DFT results

formula & case & functional & remark & result \\
\hline
Br$_2$ over a complete fcc-hollow H adlayer on Ru(0001) & adsorbed as the whole molecule, 0.99 per square nanometre & r2SCAN+rVV10 & not checked against measurements; at best metastable, as a reacted form is lower in r2SCAN+rVV10 & E$_{ad}$ (negative values indicate attraction to the surface) -0.44 eV \\
HfCl4 adsorbed on Si(111), with one F on each top Si atom & coverage 0.87 per nm², intact & CCSD(T)-corrected RPA+rSE//r2SCAN+rVV10 & not checked against measurements; an idealized termination; at best metastable, as a reacted form is lower in r2SCAN+rVV10 & E$_{ad}$ (negative values indicate attraction to the surface) -0.34 eV \\
hexafluoroacetylacetone (enol) adsorbed on α-quartz SiO2(0001) with 9.7 geminal silanols per nm² & adsorbed as the whole molecule, 0.70 per square nanometre & RPBE-D3//r2SCAN+rVV10 & the same calculation in r2SCAN+rVV10 missed its lab check & E$_{ad}$ (negative values indicate attraction to the surface) -0.34 eV \\
MoO2I2 adsorbed on Mo(110) precovered with 10.7 O per nm² & 1.12 nm² cell & rev-vdW-DF2 & this method missed its lab check on clean surfaces; the layer rearranges into a higher form than its reference, and a lower one may exist; it may split as it lands; the layer has a lower arrangement that the search missed & adsorption energy, with more negative values meaning stronger binding -3.39 eV; change in adsorbate binding energy from the clean surface (positive = weakened, negative = strengthened) 2.89 eV \\
CH4 adsorbed on hydroxylated α-Al2O3(0001), with 15.3 bridging OH per nm² & coverage 0.73 per nm², intact & RPBE-D3//r2SCAN+rVV10 & not checked against measurements & E$_{ad}$ (negative values indicate attraction to the surface) -0.20 eV \\
ZrCl$_4$ precursor or reactant on an unpassivated β-Mo$_2$N(001) surface & adsorbed as the whole molecule, 0.69 per square nanometre & rev-vdW-DF2 & the same calculation in r2SCAN+rVV10 missed its lab check; the surface is metastable, as it has a lower form & E$_{ad}$ (negative values indicate attraction to the surface) -3.86 eV \\
H$_2$S over chlorinated rutile TiO$_2$(110) bearing Cl at 2.6 nm⁻² in terminal and 2.6 nm⁻² in bridging sites & adsorbed as the whole molecule, 0.87 per square nanometre & r2SCAN+rVV10 in VASP & not checked against measurements; depends on the slab's thickness & E$_{ad}$ (negative values indicate attraction to the surface) -0.93 eV \\
RuCpEt(CO)2 adsorbed on β-Si3N4(0001) with 6.0 F and 6.0 NH per nm² & adsorbed as the whole molecule, 0.67 per square nanometre & r2SCAN+rVV10 & not checked against measurements & E$_{ad}$ (negative values indicate attraction to the surface) -0.71 eV \\
atomic O adsorbed on bare monoclinic HfO$_2$(001) & adsorbate surface density 0.95 × 10¹⁸ m⁻² & ωB97M-V//r2SCAN+rVV10 & not checked against measurements; the surface is metastable, as it has a lower form & E$_{ad}$ (negative values indicate attraction to the surface) -2.88 eV; adsorption energy relative to ½ O$_2$ -0.21 eV \\
Rh(acac)3 adsorbed on Rh(111) precovered with 2.5 CH3 per nm² & 1.57 nm² cell, acac: acetylacetonate & RPBE//rev-vdW-DF2 & the same calculation in rev-vdW-DF2 missed its lab check on clean surfaces; the search may have missed a lower arrangement of the layer & adsorption energy, with more negative values meaning stronger binding 1.67 eV; change in adsorbate binding energy from the clean surface (positive = weakened, negative = strengthened) 0.12 eV \\
PH$_3$ on clean Ge(100)-p(2×2) with buckled dimers & adsorbed as the whole molecule, 0.78 per square nanometre & ωB97M-V//r2SCAN+rVV10 & the same calculation in r2SCAN+rVV10 missed its lab check & E$_{ad}$ (negative values indicate attraction to the surface) -1.00 eV \\
SiMe2(NMe2)2 adsorbed on bare Ta(110) & adsorbed as the whole molecule, 0.81 per square nanometre & rev-vdW-DF2 & the same calculation in r2SCAN+rVV10 missed its lab check; at best metastable, as a reacted form is lower in r2SCAN+rVV10 & E$_{ad}$ (negative values indicate attraction to the surface) -1.40 eV \\